Computed values

compound & case & method & remark & (+/−) level's depth below the conduction band minimum [eV] & (+/−) level relative to the valence band maximum [eV] \\
\hline
N on O's site in amorphous InGaZnO4 & at an O site originally bonded to Ga at 1.85 Å, Zn at 2.05 Å, In at 2.16 Å, In at 2.55 Å & DD-PBE0 & a learned potential made the glass; not checked against measurements, and a related check on crystals missed; one site in one model & 1.24 & 2.09 \\